First-principles data

r²SCAN run on Si vacancy near the SiO2/relaxed Si0.5Ge0.5(001) interface, 1.8 Å into the Si0.5Ge0.5 from interface 2, at a site bonded to 1 Ge + 1 O + 2 Si (remark: one site in one model; shallow levels aren't counted) finished: stable charge with the Fermi level at the VBM of Si0.5Ge0.5 = 0.00 e, stable charge with the Fermi level at the CBM of Si0.5Ge0.5 = -2 e